Calculated properties

## ZnIBr [P222₁, no. 17]
a fit to the RPA's screening (on r2SCAN's bands) results
range-separation parameter μ: 1.18 Å⁻¹

## Ag2HgI4 [I-4]
an optimally tuned hybrid (PBE-based, with a spin-orbit correction) results
calculated band gap indirectness (E_dir − Eg) from the optimally tuned hybrid: 0.00 eV

## CeZnAsN [P4/nmm]
hybrid DFT (HSE06) results
calculated smallest direct gap: 0.78 eV

## CdAtIO₆ [P2₁2₁2₁, no. 19]
r2SCAN+D4 results
ΔEf: -0.66 eV atom⁻¹

## Cd(SCN)₂ [Pm, no. 6]
DFT (r2SCAN) results
magnetization M: 0.00 μB/atom

## γ-SnF₂ [P4₁2₁2, no. 92]
rev-vdW-DF2, at 0 K, by one route results
Psp: 0.0 μC/cm2

## Ti₂CS [P6₃/mmc, no. 194]
anisotropic Eliashberg theory in PBEsol results
superconducting transition temperature from anisotropic Eliashberg theory: 0.0 K

## CaB2C4 [Amm2]
r2SCAN, at 300 K with vibrations results
r2SCAN volume at 300 K including vibrational effects: 11.46 Å^3/atom

## BiThO₃(IO₃) [P2₁/c, no. 14]
r2SCAN, of the electrons alone, at long wavelengths results
birefringence: 0.124
optical index n: 2.244

## BiAuO2 [Cmcm]
DFT (r2SCAN) results
highest hole effective mass in any crystal direction: 2.25 m₀
separation ΔE between the top valence band and the next lower band at the hole band edge: 0.08 eV
minimum CB to CB+1 separation ΔE_min around the CBM: 0.84 eV
smallest energy separation to the next band among states near the valence band maximum: 0.00 eV
splitting between the spin-up and spin-down conduction band minima: 0.00 eV
magnitude of the exchange splitting of the valence band edge: 0.00 eV

## Ca₂HgN [P6₃/mmc, no. 194]
r2SCAN+rVV10 results
magnetization M: 0.00 μB/atom

## Cs₂HfF₆ [Fm-3m, no. 225]
r2SCAN, of the electrons alone, at long wavelengths results
optical index n: 1.434
birefringence: 0.000

## AgI2Cl [Cmc21]
r2SCAN+rVV10 results
ΔEf: -0.26 eV atom⁻¹

## AgReO4 [I41/a]
DFT (r2SCAN) results
ε(0): 8.2

## K2TeI6 [P21/c]
r2SCAN+rVV10 results
volume per atom: 41.1 Å^3/atom

## O3-NaScO₂
DFT (r2SCAN) results
electronic dielectric constant: 3.56
frequency of the softest optical mode at the Brillouin-zone center: 172 cm-1
highest Γ-point phonon frequency including LO–TO splitting: 659 cm-1
mean polar phonon frequency: 305 cm-1